Computed values

When neutral V_N (site 5 of 5) in GaAl5N5P (Cm) (36-atom cell) is calculated with DFT-PBEsol, the largest spin moment on one atom is 0.087 μB.
We ran PBEsol+U on ZrVO4 (P2/c) and found that its largest spin moment on one atom is 0.990 μB.
When a NbNiSi2(100) slab (P4/nmm) (3.5 Å film) is calculated with HISS, the largest spin moment on one atom is 0.166 μB.
We ran HSE03 on Ta2MoCo8Ni (P3m1) and found that its largest spin moment on one atom is 1.975 μB.
We ran v2-sregTM on Ga15SeN16 (R3m) and found that its largest spin moment on one atom is 0.338 μB.
When CuSO4 (P21/m) is calculated with r²SCAN+D3(BJ) (remark: not the ground state), the largest spin moment on one atom is 0.671 μB. In experiments on CuSO4 (Pnma), the ordered moment is 0.83 μB (for Cu, 4.2 K).
We ran DFT (LDA) on ilmenite-type NaMnCl3 and found that its largest spin moment on one atom is 4.595 μB.
We ran DD-PBE0 on Lu_Sr in tetragonal SrWO4 (25% Lu) (remark: doubtful: differences from other cells or methods may come from unequal k-meshes, smearings or other settings) and found that its largest spin moment on one atom is 0.697 μB.
We ran LDA+U+SOC on Ag2MnSiS4 (I-42m) and found that its largest spin moment on one atom is 4.500 μB and its largest orbital moment on one atom, in size is 0.004 μB.
We ran hybrid DFT (HSE06) on S_Cl in BaVO3Cl (Pnma) (1 in 8) (remark: doubtful: two programs disagree under PBEsol) and found that its largest spin moment on one atom is 0.777 μB.
We ran DFT-PBEsol on EuFCl (P4/nmm) and found that its largest spin moment on one atom is 6.787 μB.
When AgCo2GaF8 (Cmmm) is calculated with DFT (LDA) (remark: not the ground state), the largest spin moment on one atom is 2.565 μB.